Computed values

We ran DFT-r2SCAN on a (110)-oriented surface of ordered Ta$_{0.2}$Nb$_{0.8}$Mn in P4/mmm (8.6 Å thin film) and found that its work function is 4.59 eV.
When a (100)-oriented surface of Ga1 In2 Se1 Te2 in Imm2 (8.4 Å thin film) is calculated with DFT-PBEsol, the computed energy band gap is 0.00 eV.
We ran DFT-r2SCAN on neutral $\mathrm{V_{Al}}$ in Al2 Mo1 Ti3 in P-3m1 (simulation box of 54 atoms) and found that its N(E) within ~0.4 eV of E$_F$ is 0.575 states/eV per atom.
When the (100) surface of SrMnGe in P4/nmm (9.9 Å film) is calculated with HSE12, the magnetic moment is 1.26 Bohr magnetons per atom.
When a (110)-oriented surface of Li8 Pb3 in C2/m (4.0 Å thin film) is calculated with SevenNet-0 (machine-learned potential), the E$_{surf}$ is 0.51 J m-2.
We ran DFT-r2SCAN on a (101) surface slab of Ga3 Nb5 (thickness ≈ 11 Å) and found that its work function is 3.96 eV.
We ran r²SCAN+SOC on a (010)-oriented surface of Hf2 N6 Sc1 Zr3 in C2/m (14.4 Å thin film) and found that its N(E) within ~0.2 eV of E$_F$ is 0.378 states/eV per atom.
When Ba2 Hf1 S4 in P2$_1$/m is calculated with HISS, the computed widest DOS gap near the Fermi level E$_F$ is 3.854 eV and the computed E$_{gap}$ (HOMO-LUMO) is 3.854 eV.